{"formula": "sulvanite-type Cu3VTe4", "sg": "#215", "case": "point defect Te_i", "xc": "r²SCAN+rVV10 with HSE06 band edges", "remark": "further charges may be stable", "zero-phonon energy for hole capture at a centre of charge -1 [eV]": 0.55, "E_rel (h⁺ capture at q = -1) [eV]": 0.09, "⟨ħω⟩ (h⁺ capture, initial q = -1) [meV]": 18, "lower bound on the Huang–Rhys factor S for hole capture in charge state -1": 5.0, "classical barrier ΔEb for non-radiative hole capture in the -1 charge state [eV]": 0.58, "PL peak position for radiative hole capture by the -1 charge state [eV]": 0.46}
{"formula": "NaMgAs", "sg": "#129", "case": "neutral point defect V_As, arsenic-rich environment", "xc": "r2SCAN", "formation energy without structural relaxation [eV]": 4.13}
{"formula": "wurtzite ZnO", "sg": "#186", "case": "Al_Zn-F_O pair", "xc": "HSE06", "magnetic moment (q = +2) [Bohr magnetons]": 0}
{"formula": "Ho3GaS6", "sg": "#36", "case": "(010) surface, terminated by 2 S, with S beneath, from the bulk band edges", "xc": "HSE06", "remark": "4f levels left out", "ionization potential (IP) [eV]": 7.59}
{"formula": "Bi2Ti4O11", "sg": "#15", "case": "point defect Bi_Ti, crystallographic site 8f, atomic coordinates (0.15, 0.26, 0.02)", "xc": "DD-RSH-CAM", "trap level Et − Ev (+1/−1) [eV]": 2.50, "trap depth Ec − Et (+1/−1) [eV]": 1.95}
{"formula": "CeRhSi3", "sg": "#107", "case": "(101) surface, terminated by a half-occupied layer of Ce, with Si beneath", "xc": "r2SCAN", "mean specific surface energy [J/m^2]": 1.45, "isotropic part of the mean tensile surface stress [N/m]": 1.6}
{"formula": "LaCoC2", "sg": "#9", "case": "(110) surface, La-terminated, with Co beneath", "xc": "r2SCAN", "work function φ [eV]": 1.96}
{"formula": "La3Ni2O7-2222", "sg": "#63", "case": "neutral point defect V_O, Wyckoff position 4c at (0, 0.69, 0.25), O-rich limit", "xc": "r²SCAN+U", "formation enthalpy [eV]": 2.04}
{"formula": "m-HfO2", "case": "Mg_Hf-Sc_Hf pair", "xc": "r2SCAN", "metastable trap level Et − Ev (−1/−2) [eV]": 0.85, "metastable trap level Et − Ev (−2/−3) [eV]": 0.73}
{"formula": "AgBiSCl2", "sg": "Cmcm", "case": "F on S's site", "xc": "DD-RSH-CAM", "remark": "further charges may be stable", "trap level Et − Ev (+1/−1) [eV]": 2.07, "trap depth Ec − Et (+1/−1) [eV]": 0.45}
{"formula": "BiMgVO5", "sg": "#14", "case": "point defect F_O, 4e site (0.24, 0.03, 0.98)", "xc": "r²SCAN with HSE06 band edges", "remark": "further charges may be stable", "number of unpaired electrons in the +1 charge state": 0.00, "number of unpaired electrons in the 0 charge state": 1}
{"formula": "K2S2O8", "sg": "#2", "case": "(100) surface, K-terminated, with O beneath", "xc": "r2SCAN", "energy of filled surface states above the top of the valence band [eV]": 0.14, "half the trace of the surface stress tensor (tensile positive) [N/m]": -0.3}